| formula | symmetry | system | theory | remark | result |
|---|---|---|---|---|---|
| alpha-quartz SiO2 | - | pair made of an interstitial Li atom and Al replacing Si, ground-state structure at each charge state q | HSE | not checked against measurements | relaxation volume for q = +1, E_F at the VBM 13.3 Å3; defect relaxation volume in charge state +1 at E_F = E_CBM 30.2 Å3 |
| beta-Si3N4 | - | pair made of C replacing Si and C replacing Si, ground-state structure at each charge state q | DD-r2SCAN | not checked against measurements | relaxation volume for q = +1, E_F at the VBM -15.1 Å3; defect relaxation volume in charge state +1 at E_F = E_CBM -12.8 Å3 |
| corundum (Al2O3) | - | pair made of Zn replacing Al and Zn replacing Al, ground-state structure at each charge state q | r²SCAN | the spin is unsure; not checked against measurements | relaxation volume for q = +1, E_F at the VBM 8.2 Å3; defect relaxation volume in charge state +1 at E_F = E_CBM 16.1 Å3 |
| zircon (ZrSiO4) | - | pair made of P replacing Si and F replacing O, ground-state structure at each charge state q | DD-r2SCAN | the pair may not be bound; not checked against measurements | relaxation volume for q = +2, E_F at the VBM 1.2 Å3; defect relaxation volume in charge state +2 at E_F = E_CBM 9.8 Å3; slope of defect formation energy vs. (001) biaxial tensile strain, charge state +2, Fermi level at VBM -45 meV/%; lowest slope of formation energy vs. tensile strain among defect orientations, uniaxial stress along [100], charge +2, Fermi level at the valence band maximum -48 meV/%; formation energy change per unit tensile strain under [100] uniaxial stress, highest value over orientations, q = +2, E_F at the valence band maximum 5 meV/% |
| 4H-SiC | P63mc | Ti on Si's site next to interstitial H, in its lowest form at each charge | HSE | not checked against measurements | relaxation volume for q = +1, E_F at the VBM 9.3 Å3; defect relaxation volume in charge state +1 at E_F = E_CBM 9.6 Å3; slope of defect formation energy vs. (001) biaxial tensile strain, charge state +1, Fermi level at VBM -334 meV/%; lowest slope of formation energy vs. tensile strain among defect orientations, uniaxial stress along [100], charge +1, Fermi level at the valence band maximum -135 meV/%; formation energy change per unit tensile strain under [100] uniaxial stress, highest value over orientations, q = +1, E_F at the valence band maximum -131 meV/% |
| cubic GaP | - | Y replacing Ga, ground-state structure at each charge state q | HSE | not checked against measurements | relaxation volume in charge state 0 19.5 Å3; strain derivative of the formation energy in charge state 0 under tensile biaxial strain in the (001) plane -122 meV/%; strain derivative of the defect formation energy under uniaxial tension along [110], charge state 0 -60 meV/% |
| rhombohedral LaAlO3 | - | pair made of the Al vacancy and Mg replacing Al, ground-state structure at each charge state q | r²SCAN | rough, as the host's stress is far from linear; not checked against measurements | relaxation volume for q = -2, E_F at the VBM 12.7 Å3; defect relaxation volume in charge state -2 at E_F = E_CBM 14.6 Å3; slope of defect formation energy vs. (001) biaxial tensile strain, charge state -2, Fermi level at VBM -330 meV/%; lowest slope of formation energy vs. tensile strain among defect orientations, uniaxial stress along [100], charge -2, Fermi level at the valence band maximum -103 meV/%; formation energy change per unit tensile strain under [100] uniaxial stress, highest value over orientations, q = -2, E_F at the valence band maximum -48 meV/% |
| α-quartz GeO2 | P3121, no. 152 | interstitial Hf atom, at the lowest point of the migration energy curve | r²SCAN | a rival form or path lies close; an unsure charge correction; not checked against measurements | relaxation volume for q = +4, E_F at the VBM -10.0 Å3; defect relaxation volume in charge state +4 at E_F = E_CBM 16.6 Å3 |
| baddeleyite (ZrO2) | - | pair made of Sc replacing Zr and Sc replacing Zr, ground-state structure at each charge state q | DD-r2SCAN | the pair may not be bound; not checked against measurements | relaxation volume for q = -2, E_F at the VBM 1.8 Å3; defect relaxation volume in charge state -2 at E_F = E_CBM 1.2 Å3; slope of defect formation energy vs. (001) biaxial tensile strain, charge state -2, Fermi level at VBM -59 meV/%; dE^f/dε under [100] uniaxial tension, charge state -2, E_F = E_V -86 meV/% |
| Rh2Si | Pnma | interstitial C next to a vacancy of Rh, vacancy on the 4c Rh site whose nearest neighbor is Si at 2.39 Å | r²SCAN | - | Ω_rel (supercell size: 192 sites) 4.6 Å3; nearest defect atom–Rh distance 1.89 Å; separation between the C defect and the vacancy center 1.90 Å; net atomic charge of the C defect atom from Bader analysis -1.05 e |
| zinc-blende ZnSe | - | pair made of an interstitial H atom and Cl replacing Se, ground-state structure at each charge state q | DD-r2SCAN | not checked against measurements | relaxation volume in charge state 0 4.7 Å3; minimum dE_f/dε over defect orientations for biaxial tensile strain in the (001) plane, charge state 0 -47 meV/%; maximum dE_f/dε over defect orientations for biaxial tensile strain in the (001) plane, charge state 0 47 meV/%; strain derivative of the defect formation energy for uniaxial stress along [110] (tensile strain positive), charge state 0, minimum over defect orientations -24 meV/%; rate of change of the formation energy with uniaxial-stress tensile strain along [110], q = 0, highest value over orientations 53 meV/% |
| Ti5Si3 | P63/mcm | Br migration by the interstitial mechanism, at the highest saddle for diffusion in three dimensions, Br next to 2 Si and 6 Ti, host Si displaced off the lattice sites | r²SCAN | rough, from a coarse k-mesh | trace of the relaxation volume tensor 25.9 Å3 |
| ZB InP | - | Sb replacing In, ground-state structure at each charge state q | DD-r2SCAN | - | relaxation volume for q = +1, E_F at the VBM 8.5 Å3; defect relaxation volume in charge state +1 at E_F = E_CBM 22.6 Å3; slope of defect formation energy vs. (001) biaxial tensile strain, charge state +1, Fermi level at VBM -35 meV/%; dE^f/dε under [110] uniaxial tension, charge state +1, E_F = E_V -17 meV/% |
| MoP | P-6m2, no. 187 | diffusion of interstitial N, highest-lying saddle configuration for diffusion in 3D, nitrogen neighboured by 1 P and 1 Mo, host phosphorus dislodged from lattice sites | r²SCAN | rough, from a coarse k-mesh | trace of the relaxation volume tensor 10.7 Å3 |
| zinc-blende GaAs | - | Y replacing Ga, ground-state structure at each charge state q | DD-r2SCAN | - | relaxation volume in charge state 0 21.1 Å3; strain derivative of the formation energy in charge state 0 under tensile biaxial strain in the (001) plane -113 meV/%; strain derivative of the defect formation energy under uniaxial tension along [110], charge state 0 -56 meV/% |
| zircon-type HfSiO4 | - | pair made of F replacing O and Al replacing Si, ground-state structure at each charge state q | DD-r2SCAN | not checked against measurements | relaxation volume in charge state 0 4.1 Å3; strain derivative of the formation energy in charge state 0 under tensile biaxial strain in the (001) plane -32 meV/%; strain derivative of the defect formation energy for uniaxial stress along [100] (tensile strain positive), charge state 0, minimum over defect orientations -43 meV/%; rate of change of the formation energy with uniaxial-stress tensile strain along [100], q = 0, highest value over orientations 13 meV/% |
| CuAu-I ordered InGaAs2 | P-4m2 | S on As's site, an ordered alloy, in its lowest form at each charge | DD-r2SCAN | not checked against measurements | relaxation volume for q = +1, E_F at the VBM -1.6 Å3; defect relaxation volume in charge state +1 at E_F = E_CBM 14.3 Å3; slope of defect formation energy vs. (001) biaxial tensile strain, charge state +1, Fermi level at VBM -29 meV/%; min ∂E_form/∂ε for uniaxial stress along tetragonal [100], tension positive, minimum taken over orientations, charge state q = +1, ε_F = VBM -20 meV/%; formation energy change per unit tensile strain under uniaxial stress along [100] (tetragonal axes), highest value over orientations, q = +1, E_F at the valence band maximum -9 meV/% |
| cubic Sc2O3 | Ia-3, no. 206 | pair made of the Sc vacancy and Sn replacing Sc, at the lowest point of the migration energy curve | HSE | a rival form or path lies close; not checked against measurements | relaxation volume for q = -2, E_F at the VBM 8.3 Å3; defect relaxation volume in charge state -2 at E_F = E_CBM 5.7 Å3 |
| rock-salt MgO | - | pair made of Ti replacing Mg and Sc replacing Mg, ground-state structure at each charge state q | HSE | not checked against measurements | relaxation volume in charge state 0 8.3 Å3 |
| CdSe | P63mc | Zn on Cd's site at the I2 stacking fault on (0001), charge 0 | r2SCAN (VASP) | - | ΔV_rel at a site remote from the fault plane -13.9 Å3 |
| monoclinic HfO2 | P21/c | La on Hf's site next to Sn on Hf's site, in its lowest form at each charge | r²SCAN | not checked against measurements | relaxation volume in charge state 0 15.4 Å3 |
| cubic Y2O3 | Ia-3 | Ca on Y's site next to Ca on Y's site, in its lowest form at each charge | r²SCAN | the pair may not be bound; not checked against measurements | relaxation volume for q = -2, E_F at the VBM 6.6 Å3; defect relaxation volume in charge state -2 at E_F = E_CBM -2.1 Å3; lowest (most negative or least positive) strain derivative of the formation energy among defect orientations, (001) biaxial tension, charge state -2, Fermi level at the valence band maximum -64 meV/%; biaxial strain coefficient of the defect formation energy ((001) plane, tensile positive), highest value over all orientations, charge state -2, Fermi energy at the valence-band edge -59 meV/%; lowest slope of formation energy vs. tensile strain among defect orientations, uniaxial stress along [110], charge -2, Fermi level at the valence band maximum -30 meV/%; formation energy change per unit tensile strain under [110] uniaxial stress, highest value over orientations, q = -2, E_F at the valence band maximum -19 meV/% |
| Nb | Im-3m | Hf on Nb's site | RPBE | the same calculation in PBEsol missed its lab check | trace of the relaxation volume tensor 4.1 Å3; strain derivative of the formation energy under tensile biaxial strain in the (110) plane -22 meV/%; ∂E_form/∂ε for [100] uniaxial loading with free lateral relaxation, tensile strain positive -12 meV/% |
| beta-Ga2O3 | - | pair made of Cl replacing O and Be replacing Ga, ground-state structure at each charge state q | DD-r2SCAN | the spin is unsure; not checked against measurements | relaxation volume for q = +2, E_F at the VBM 3.0 Å3; defect relaxation volume in charge state +2 at E_F = E_CBM 17.4 Å3; slope of defect formation energy vs. (001) biaxial tensile strain, charge state +2, Fermi level at VBM 106 meV/%; dE^f/dε under [100] uniaxial tension, charge state +2, E_F = E_V 91 meV/% |